Computed values

Hf3Ga3Al2 (Pmmm)
functional: DFT-LDA
electronic DOS in a window of about ±0.2 eV centered on the Fermi energy: 0.464 states/eV per atom

HfZr2TiO8 (C222), -3% isotropic strain within the (010) plane
functional: GGA-PBEsol
a: 5.390 Å
length of lattice vector b: 10.84 Å
lattice parameter c: 5.396 Å
mass density: 5.655 g/cm^3
average nearest-neighbor distance: 1.970 Å
minimum first-shell distance around O: 1.916 Å